1. AlH(CH3)2 adsorbed on Al-terminated RuAl(100) precovered with 22.3 Ru per nm², 1.07 nm² cell: rev-vdW-DF2 (remark: a bond is so stretched that an adsorbate may be little more than its pieces; the program warned about an electronic state; an adsorbed state may be short-lived; it may split as it lands; the layer is metastable) d_min(Al–Ru), adsorbate Al to surface Ru 2.46 Å, d_min(C–Ru), adsorbate C to surface Ru 2.21 Å, d_min(H–Ru), adsorbate H to surface Ru 1.66 Å, Al–C bond distance in the adsorbate 2.25 Å
2. AlH(acac)/Ru(0001), acac: acetylacetonate: rev-vdW-DF2 d_min(Al–Ru), adsorbate Al to surface Ru 2.46 Å, d_min(O–Ru), adsorbate O to surface Ru 2.32 Å, d_min(H–Ru), adsorbate H to surface Ru 1.70 Å, longest carbon-carbon bond length in the adsorbate 1.50 Å, length of the longest Al-O bond within the adsorbed species 1.87 Å, C–O bond distance in the adsorbate 1.30 Å